First-principles data

When wurtzite GaN with Be on 16.7% of the cation sites and Hf on 16.7% of the cation sites (stress-free, one quasi-random Ga32Be8Hf8N48 cell) is calculated with r²SCAN+rVV10 (remark: this method missed its lab check), the ε∞ (E ⊥ c) is 5.73 and the ε∞ (E ∥ c) is 5.91.